{"compound": "cubic BiRb3", "system": "(110)-oriented surface, film thickness 9.5 Å", "method": "MS-PBEl", "IP [eV]": 2.48}
{"compound": "CdHg2ZnS4", "space_group": "I-42m", "method": "r²SCAN+SOC", "calculated largest gap near EF [eV]": 0.764, "calculated gap between the highest occupied and lowest unoccupied levels [eV]": 0.764}
{"compound": "NiFe2As", "space_group": "I-4, tetragonal", "method": "DFT-PBEsol", "total magnetic moment per atom [Bohr magnetons per atom]": 1.00}
{"compound": "Cu3Al", "space_group": "I4/mmm", "system": "Pd substituting for Cu (site 2 of 2), 16.7% Pd", "method": "DFT-r2SCAN", "DOS near EF (about ±0.4 eV) [states/eV per atom]": 0.301}
{"compound": "ZnAuSrSi2", "space_group": "I-4m2, tetragonal", "method": "DFT-r2SCAN", "enthalpy of formation [eV per atom]": -0.47}
{"compound": "RbK4F5", "system": "(110) film, about 11 Å thick ({321} on the underlying cubic axes), with Cs for the outermost K", "method": "DFT-HSE06", "calculated band gap [eV]": 5.86}
{"compound": "V5B2Ge", "space_group": "I4/mcm, tetragonal", "method": "r²SCAN+rVV10", "DOS near EF (about ±0.4 eV) [states/eV per atom]": 0.433}
{"compound": "SnGe5", "space_group": "P3m1, trigonal", "system": "neutral Ge antisite on the Sn site (Ge_Sn) (site 1 of 2), supercell size: 48 atoms", "method": "DFT-HSE06", "calculated gap between the highest occupied and lowest unoccupied levels [eV]": 0.122}